formula & space group & system & functional & remark & result \\
\hline
(Li, Hf) co-doped layered hexagonal GaN with 8.33% Li and 16.7% Hf on the cation sites, layers held flat & - & unstressed, disorder represented by a single Ga$_{36}$Hf$_8$Li$_4$N$_{48}$ quasirandom cell & DFT-PBEsol & not checked against measurements & energy relative to the wurtzite phase 245.1 meV per formula unit \\
W on Ru's site in amorphous Ru50Ta50 & - & mean over sites & DFT-r2SCAN & this method missed its lab check; a learned potential made the glass; only 1 site gave a value; sites were chosen for an easy hop of the host's atom & activation energy of the vacancy hop relative to Ru's own (barrier difference less binding) -0.03 eV \\
GaN(0001), with OH on three in four of the top Ga atoms and H$_2$O on the rest & - & reaction O-H* + InMe3 → O-InMe2* + CH4 (first ligand exchange), cell cross-section 1.05 nm² parallel to the surface & r²SCAN+rVV10 & not checked against measurements; the polar slab has an unscreened field & reaction energy (from the separated reactants to the separated products, at the best site found) -2.28 eV \\
interstitial H in non-crystalline Sn-Zn oxide of metal ratio Sn:Zn = 1:1 & - & H attached to both Zn (1.59 Å) and Sn (1.88 Å), 2.33 Å from the closest O, charge state q = -1 & DFT-r2SCAN & a learned potential made the glass; this method's wavenumbers just missed their lab check & highest harmonic wavenumber of H 1817 cm-1; Bader charge of H -0.43 e \\
CH$_4$(ads) on CoSi$_2$(111) (Si-term., 5.4 CH$_3$/nm² preadsorbed) & - & 1.12 nm² of surface per periodic cell & rev-vdW-DF2 & the surface itself rearranges & C-H bond length within the adsorbate 1.10 Å \\
the gas-phase protolysis Ti(OH)Br3 + H2O → Ti(OH)2Br2 + HBr & - & - & r²SCAN-D4//ωB97X-D3(BJ) & the same calculation in ωB97M-V missed its lab check on activation energies & activation enthalpy at 298 K (from separated reactants, singlet path) 21.6 kJ/mol \\
reactant complex of the gas-phase ligand exchange MgCp2 + AlCl3 → MgCpCl + AlCpCl2 & - & spin singlet & ωB97X-D3(BJ) & - & Mg-C distance (bond that the reaction breaks) 2.34 Å; Mg-C Mayer bond order (bond that the reaction breaks) 1.15; Al-Cl distance (bond that the reaction breaks) 2.10 Å; Al-Cl Mayer bond order (bond that the reaction breaks) 1.16; Mg-Cl distance (bond that the reaction forms) 5.25 Å; Mg-Cl Mayer bond order (bond that the reaction forms) 0.00 \\
hydroxylated α-Al$_2$O$_3$(0001) with a bridging OH density of 15.3 nm⁻² & - & band of the Al-O stretch of OH bonded to two Al (mixed with the bend of OH bonded to two Al; 2 modes per cell) at the reacting site after the step Ru(dmbd)(CO)3 → Ru(dmbd)(CO)2* + CO (dmbd = 2,3-dimethylbutadiene), cell covering 1.4 square nanometres & r²SCAN+rVV10 & not checked against measurements; the product may have lower forms; less sure, as it couples to atoms that were held & infrared intensity (per cell, field normal to the surface) 51 km/mol \\
ZrBr$_4$(g) + 4 SiH$_4$(g) → ZrSi$_2$(s) + 2 SiBr$_2$(g) + 8 H$_2$(g) & - & - & rev-vdW-DF2 & this method missed its lab check, putting depositions too far uphill & electronic reaction energy 2.66 eV; reaction free energy with each gas at 1 bar (200 °C) -0.37 eV; reaction free energy with each gas at 1 bar (300 °C) -0.94 eV; reaction free energy with each gas at 1 bar (400 °C) -1.52 eV \\
bare Rh(111) & - & ordered monolayer of the alkyne C14H26 (R-C≡CH → RCC* + ½ H2, R = dodecyl), 5.36 molecules per nm², 1 per cell & BEEF-vdW on rev-vdW-DF2 geometries & this kind of calculation missed its lab check; such changes were mostly too negative & change in work function on coating -1.33 eV \\
In-Zn-O in the amorphous phase (In:Zn at. ratio 5:1) & - & In atom (with a share of the trapped electrons; neighbours O at 2.19, 2.21, 2.22, 2.49 and 2.55 Å; nearest metal In at 2.81 Å; 3.54 Å from the defect) at interstitial H (charge -1; as a hydroxyl; nearest metals Zn at 2.4 Å, In at 2.6 Å, In at 2.9 Å, In at 3.0 Å and In at 3.0 Å) & DFT-r2SCAN & not checked against measurements; a learned potential made the glass; the structure isn't a minimum in HSE06; it may ionize in a larger cell; metals trap two of the electrons, and in HSE06 such forms are almost never as stable as charge +1; includes a lasting rearrangement of the glass; without the cell's charged background, about 0.2 eV higher per unit of positive charge; with the core hole its sign may differ & initial-state In 1s binding-energy shift (relative to its element's mean in the defect-free film) 0.35 eV; initial-state In 1s binding-energy shift (relative to the same atom without the defect) -0.18 eV \\
O vacancy near the interface of SiO$_2$ on the polar faces of GaN & - & 6.1 Å into the amorphous SiO2 from interface 1, the Ga face, (0001), of GaN against SiO2, total charge 0, reaction: Si-Si + a free H atom → Si• + H-Si, or a bridge of H & RPBE & one path at one site in one model; a doubtful saddle; no saddle lies above both ends; not checked against measurements & reverse barrier 1.63 eV \\
gas-phase ligand exchange between Ga(C$_2$H$_5$)$_3$ and Al(CH$_3$)$_3$ to form Ga(C$_2$H$_5$)$_2$(CH$_3$) and Al(C$_2$H$_5$)(CH$_3$)$_2$ & - & - & collision theory for hard spheres 5 Å across & not checked against measurements; no saddle was found, and the real rate may be far lower & log10 of an upper bound on the rate constant in cm³ molecule⁻¹ s⁻¹ (100 °C, high-pressure limit) -9.6; log10 of an upper bound on the rate constant in cm³ molecule⁻¹ s⁻¹ (200 °C, high-pressure limit) -9.5; log10 of an upper bound on the rate constant in cm³ molecule⁻¹ s⁻¹ (300 °C, high-pressure limit) -9.5; log10 of an upper bound on the rate constant in cm³ molecule⁻¹ s⁻¹ (400 °C, high-pressure limit) -9.4 \\
rutile TiO2 & P42/mnm & Ru on Ti's site, net spin 1 μB at charge -1 and 0 μB at charge -2 & DFT-r2SCAN & depends on the cell's size; the host also self-traps holes; such values missed their lab check & emission width at 0 K (hole capture at charge -2) 0.39 eV \\
pristine (001) facet of m-HfO$_2$ & - & Cl atom (bonded to Ta, and to Hf of the surface; Cl-Ta 2.41 Å, Cl-surface Hf 2.79 Å) of intact adsorbed TaCl5, adsorbate coverage of 0.95 per nm² & r²SCAN on r²SCAN+rVV10 geometries & the surface is metastable, as it has a lower form; at best metastable, as a reacted form is lower & Bader charge of Cl (ground state) -0.59 e; Bader charge of Cl (with the core hole, counting its charge) 0.04 e; adsorbate's gain of Bader electrons with the core hole (which overstates the charge transfer) 0.20 \\
amorphous In-Ga-Zn-O (In:Ga:Zn = 2:1:2) & - & O atom (bonded to 2 In and 1 Ga at 1.84 to 2.18 Å), quenched sample no. 5, free of defects & LAK on r²SCAN geometries & such values missed their lab check; a learned potential made the glass & quadrupole coupling C_Q of ¹⁷O 4.50 MHz \\
WSi$_2$ (tungsten silicide) & I4/mmm & S$_{\mathrm{i}}$ center, in equilibrium with S$_2$ at 1 bar, compound phases excluded & DFT-r2SCAN & not checked against measurements & log10 of the solubility in S atoms per host atom (100 °C) -94.7; log10 of the solubility in S atoms per host atom (400 °C) -54.9; log10 of the solubility in S atoms per host atom (800 °C) -36.3 \\
(10$\bar{1}$0) surface of fluorinated wurtzite-type ZnO, 11.9 F atoms/nm² & - & ligand transfer F* + AlF(CH3)2 → CH3* + AlF2(CH3), which hands CH3 to a top Zn atom (originally bonded to 4 F and 1 O), simulation cell with a 1.34 nm² cross-section parallel to the surface & RPBE//r²SCAN+rVV10 & not checked against measurements; the surface is metastable, as it has a lower form & adsorption energy before reaction (negative if bound) -0.49 eV; reaction energy (from the separated reactants to the separated products) -0.41 eV; reaction energy (from the separated reactants to the adsorbed products, before desorption) -0.79 eV; desorption energy of the gaseous product 0.38 eV; reaction energy (from the separated reactants to the separated products, in the surface's lowest form found) -0.66 eV \\
MoP (molybdenum monophosphide) & P$\bar{6}$m2 & Fe diffusing by the vacancy mechanism, occupying the P lattice site, associated with a missing P atom & PBEsol on r²SCAN geometries & the same calculation in r2SCAN missed its lab check; an upper bound & activation energy of diffusion at a fixed vacancy concentration 1.81 eV \\
alpha-quartz germanium(IV) oxide & P3$_1$21 & V$_{\mathrm{O}}$–Y$_{\mathrm{Ge}}$ complex, charge 0, spin 1/2, about C1 symmetry, nucleus: Y with 6 O at 2.07 to 3.01 Å, part of the defect, 3.47 Å from the atom with the most spin & DD-PBE0 on HSE06 geometries & this charge is never the stable one & net spin on the atom (in its Voronoi cell) 0.002 electrons \\
HfZrO$_4$ (hafnium zirconate) & Pc & Ga$_{\mathrm{Hf}}$–F$_{\mathrm{O}}$ complex, polar orthorhombic phase, Hf and Zr in alternate (001) planes, charge +1, spin 1/2, on the O site with 2 Hf and 1 Zr at a mean 2.11 Å, about C1 symmetry, nucleus: Ga with 5 O at 1.89 to 2.05 Å, part of the defect, 2.02 Å from the atom with the most spin & DFT-HSE06 & a lower, rearranged state exists; the isotropic part lacks core polarization & principal ⁶⁹Ga hyperfine value (smallest in size) -73.4 MHz; principal ⁶⁹Ga hyperfine value (middle in size) -73.9 MHz; principal ⁶⁹Ga hyperfine value (largest in size) -76.9 MHz \\
RuCl4 + CH3CH(CH3)OH → Ru(CH3CH(CH3)O)Cl3 + HCl (protonolysis, gas phase) & - & - & r²SCAN-D4//ωB97X-D3(BJ) & the same calculation in ωB97M-V missed its lab check on transition metals' reaction enthalpies; a ground state's spin is unsure & reaction enthalpy at 298 K 7.4 kJ/mol \\
amorphous Ga$_2$O$_3$ & - & O atom (bonded to 3 Ga at 1.86 to 2.03 Å), quenched sample no. 8, free of defects & r²SCAN with semicore states & such values missed their lab check; a learned potential made the glass & quadrupole coupling C_Q of ¹⁷O 5.18 MHz \\
quartz (silicon(IV) oxide) & P3$_2$21 & Ge$_{\mathrm{Si}}$–B$_{\mathrm{Si}}$ complex, total spin moment of 1 μB in the -2 charge state and 0 μB in the -3 charge state, with a metastable structure in the -2 charge state & DFT-HSE06 & it has rearranged away from the named sites; one charge is never the lowest (negative U); the pair isn't bound at some charges; an unsure charge correction; such barriers missed their lab check, and real ones can be far lower & classical capture barrier from the configuration-coordinate curves (electron capture at charge -2) 0.18 eV; Marcus capture barrier (electron capture at charge -2) 0.24 eV \\
amorphous Si$_3$N$_4$ substrate covered with NH$_2$ at 4.3 per nm² and NH at 4.3 per nm² & - & etch step (*N)2(*NH)Si(OH) + H2O(g) → (*N)(*NH)Si(OH)2 + *NH (H2O breaking the Si-N back bond (to *N)), attack on the 1.86 Å bond of the Si with pre-reaction bonds to O (1.64 Å) and N (1.71, 1.79, 1.86 Å), in a cell of 1.16 nm² & transition-state theory on RPBE//r²SCAN+rVV10 & r2SCAN+rVV10 missed its lab check on barriers; a higher saddle may lie on the way; its edge-sharing tetrahedra may be unusually reactive; one patch of a glass that a learned potential made; one site of one small amorphous model; the surface is metastable, as it has a lower form & log10 of the rate of crossing the barrier in s⁻¹ (from the gas at 1 Torr, per free site, 250 °C) -12.5; log10 of the rate of crossing the barrier in s⁻¹ (from the gas at 1 Torr, per free site, 600 °C) -6.7; log10 of the rate constant of crossing the barrier in s⁻¹ (from the adsorbed state, 25 °C) -17.8; log10 of the rate constant of crossing the barrier in s⁻¹ (from the adsorbed state, 250 °C) -5.0; log10 of the rate constant of crossing the barrier in s⁻¹ (from the adsorbed state, 600 °C) 1.7 \\
W (wolfram) & Im$\bar{3}$m & ordered alloy formed by replacing 1 out of every 16 W atoms with S, electrically neutral P4mm cell of W$_{15}$S, tensile test along [100], fully relaxed apart from the imposed strain & DFT-r2SCAN & the cell distorts with no load, and only one orientation of that was followed & volume change (at 11.2% tensile strain) 4.6 %; volume change (at 12.5% tensile strain) 4.9 %; volume change (at 15% tensile strain) 5.5 %; volume change (at 17.5% tensile strain) 6.2 %; volume change (at 20% tensile strain) 6.8 % \\
amorphous In-Ga oxide (In:Ga = 1:2) & - & O atom (bonded to 2 In and 2 Ga at 1.91 to 2.39 Å), defect-free, quenched sample 3 & LAK on r²SCAN geometries & such values missed their lab check; a learned potential made the glass & quadrupole coupling C_Q of ¹⁷O 2.66 MHz \\
the transition state of the gas-phase ligand exchange SnH2(CH3)2 + AlH3 → SnH3(CH3) + AlH2(CH3) & - & singlet path & ωB97X-D3(BJ) & - & Sn-C distance (breaking bond) 2.51 Å; Sn-C Mayer bond order (breaking bond) 0.45; Al-H distance (breaking bond) 1.66 Å; Al-H Mayer bond order (breaking bond) 0.57; Sn-H distance (forming bond) 2.02 Å; Sn-H Mayer bond order (forming bond) 0.33 \\
short-circuited Al/PbZr$_{0.5}$Ti$_{0.5}$O$_3$/Al heterostructure (tetragonal P4mm film, all layers (001)-oriented) & - & 16 cation planes thick, ending in (Zr,Ti)O2 below and PbO above, ordered alloy, fcc Al strained to fit the film, abrupt single-domain model, polarized away from the top interface & PBEsol with a finer k-mesh on r²SCAN+rVV10 geometries & the same calculation in HSE06 missed its lab check & electron barrier (interface that the polarization points away from) 0.99 eV; electron barrier (interface that the polarization points toward) 0.41 eV; hole barrier (interface that the polarization points away from) 1.41 eV; hole barrier (interface that the polarization points toward) 1.99 eV \\
Si$_{0.5}$Ge$_{0.5}$(100) slab with one Si-bound OH and one Ge-bound H per dimer, alternating between the two sides of the row & - & surface O atom (bonded to H and Si, and to B of the adsorbate; level with the adsorbate-free surface's top heavy atom) beside intact adsorbed BCl3, adsorbate coverage of 0.82 per nm² & r²SCAN ΔSCF on r²SCAN+rVV10 geometries & its lab check passed, but had no case like this; one random arrangement of the alloy & core-level O 1s binding energy (from the vacuum level of the adsorbate-free surface, calibrated to one measured line) 538.72 eV \\
elementary step (CH3)2NNH2* → CH3N(CH2)NH2* + H* on Ru(0001) precovered with 1.9 cyclopentadienyl groups per nm² & - & 1.59 nm² cell & r²SCAN+rVV10//rev-vdW-DF2 & the same calculation in rev-vdW-DF2 missed its lab check on clean surfaces' barriers & activation barrier from the adsorbed reactant 0.71 eV \\
elementary step Ir(CH$_2$CHCH$_2$)$_3$* → Ir(CH$_2$CHCH$_2$)$_2$(CH$_2$CCH$_2$)* + H* on CO-covered Ir(211) with 7.7 preadsorbed CO per nm² & - & 1.82 nm² of surface per periodic cell & harmonic transition-state theory on RPBE//rev-vdW-DF2 & may be too fast, as any rise to the separated fragments isn't counted; the reactant is unbound in this method, so this means little & log10 of the forward rate constant in s⁻¹ (200 °C) 1.5; log10 of the forward rate constant in s⁻¹ (300 °C) 3.5; log10 of the forward rate constant in s⁻¹ (400 °C) 4.9 \\